Task: estimate the r²SCAN+rVV10 result for planar-constrained hexagonal h-GaN with 16.7% of the cations replaced by Zn and 16.7% by Ti (clamped to the wurtzite phase's (0001) plane at +2% biaxial strain, one quasi-random Ga32Zn8Ti8N48 cell).
Answer: effective coordination number of Ga 3.3, mean bond length of Ga 1.902 Å, effective coordination number of Zn 3.3, mean bond length of Zn 1.963 Å, effective coordination number of Ti 3.8 and mean bond length of Ti 1.929 Å

Q: What does r²SCAN+rVV10 give for zinc blende GaN with Ca on 16.7% of the cation sites and Sn on 16.7% of the cation sites (stress-free, one quasi-random Ga32Ca8Sn8N48 cell)?
A: The effective coordination number of Ga is 3.9, the mean bond length of Ga is 1.961 Å, the effective coordination number of Sn is 4.0, the mean bond length of Sn is 2.069 Å, the effective coordination number of Ca is 4.0 and the mean bond length of Ca is 2.267 Å.

Q: What does r²SCAN+rVV10 give for zinc-blende-type GaN alloyed with Mg and Sn at cation fractions of 25% and 25%, respectively (stress-free, one quasi-random Ga24Mg12Sn12N48 cell)?
A: The effective coordination number of Ga is 3.9, the mean bond length of Ga is 1.958 Å, the effective coordination number of Sn is 4.0, the mean bond length of Sn is 2.063 Å, the effective coordination number of Mg is 4.0 and the mean bond length of Mg is 2.060 Å.

Q: What does r²SCAN+rVV10 give for planar-constrained hexagonal h-GaN with 16.7% of the cations replaced by Cr (stress-free, one quasi-random Ga40Cr8N48 cell)?
A: The effective coordination number of Ga is 3.9, the mean bond length of Ga is 1.966 Å, the effective coordination number of Cr is 4.7, the mean bond length of Cr is 2.024 Å, the effective coordination number of N is 4.0 and the mean bond length of N is 1.976 Å.

Task: estimate the r²SCAN+rVV10 result for zinc-blende-type GaN alloyed with Li and Hf at cation fractions of 4.17% and 8.33%, respectively (stress-free, one quasi-random Ga42Hf4Li2N48 cell).
Answer: effective coordination number of Ga 3.9, mean bond length of Ga 1.947 Å, effective coordination number of Li 4.0, mean bond length of Li 2.042 Å, effective coordination number of Hf 4.0 and mean bond length of Hf 2.035 Å